{"formula": "YNi2Ge", "sg": "R-3m", "xc": "r2SCAN-L", "formation enthalpy [eV/atom]": -0.6}
{"formula": "IrCoAl2", "sg": "Fm-3m, #225", "xc": "hybrid DFT (HSE06)", "formation enthalpy [eV/atom]": -0.8}
{"formula": "ZnSiN2", "sg": "R3m, #160", "case": "P = 9 GPa", "xc": "DFT (PBEsol)", "V/N [Å^3/atom]": 10}
{"formula": "CrCu5", "sg": "Cmmm", "xc": "HSEsol", "remark": "not the ground state", "mean density of states in a window of roughly ±0.2 eV centred on E_F [states/eV per atom]": 0.252, "spin polarization ratio near the Fermi energy [%]": -17.02, "highest spin magnetic moment among all atomic sites [μ_B]": 3.838}